Simulation summary

Formula	Space group	Functional	Volume [A^3/atom]
CaYbCo4Ge4	Cmmm	MACE-MPA-0 (machine-learned potential)	16.2